Calculated properties

diffusion of the interstitial O along the Σ5 (310)[001] symmetric tilt grain boundary in fluorite CoSi2 was studied in RPBE (remark: not checked against measurements), where its E_seg relative to the same defect in bulk CoSi2 (negative = bound) equals -1.52 eV.